## monoclinic Al<sub>3</sub>As<sub>2</sub>P (100) surface (C2, #5), slab thickness = 17.8 Å
HISS results
ionization potential: 6.2 eV

## CoNi (Pmmn), neutral Co vacancy (next to 4 Co and 8 Ni), 24-atom cell, Ni-rich
PET-OMat-S (machine-learned potential) results
formation enthalpy: 1.6 eV

## lanthanum chromate(V) (P2_1/c), substitutional N impurity at the O site (site 1 of 4), 1 in 16
r2SCAN meta-GGA results
substitutional energy: 3.1 eV

## BaIn3Bi (I4mm), (100) surface, 4.9 Å film
DFT-LDA results
remark: doubtful: the cells may differ in a second way, such as a distortion that only some of them made, so their differences needn't come from the stated change
workfunction: 3.6 eV

## 1T-NbS2 (P-3m1), Au substituting for Nb, 1 in 9
r2SCAN meta-GGA results
DOS near E<sub>F</sub> (about ±0.4 eV): 0.473 states/eV per atom

## monoclinic Sb<sub>3</sub>Te<sub>2</sub> (C2/m, #12)
SG4 results
DOS near E<sub>F</sub> (about ±0.4 eV): 0.479 states/eV per atom

## monoclinic S<sub>4</sub>Se<sub>2</sub>Sn<sub>2</sub>Zr (C2/m, #12), two-dimensional (2D) nanosheet, 2-layer stack
HISS results
ionization potential: 7.2 eV

## Ba2EuNbO6 (I4/m)
r2SCAN meta-GGA results
spin polarization near the Fermi level: 99.99 %

## Mn5Co2 (C2/c)
r2SCAN meta-GGA results
Debye temperature (elastic): 643.0 K

## Ba2MnCrP4O14 (P1)
DFT (PBEsol) results
theoretical bandgap: 1.1 eV

## hexagonal Ni<sub>2</sub>PTe<sub>2</sub> (P6<sub>3</sub>/mmc, #194)
OFR2 results
DOS near E<sub>F</sub> (about ±0.2 eV): 0.550 states/eV per atom

## tetragonal AgCoCu<sub>5</sub> (I4mm, #107), neutral copper vacancy (site 5 of 5), 35-atom cell, μ<sub>i</sub> = μ<sub>i</sub>(pure element)
r2SCAN meta-GGA results
remark: doubtful: the cells may be in different spin or electronic states, so their differences needn't come from the stated change
formation enthalpy: 0.8 eV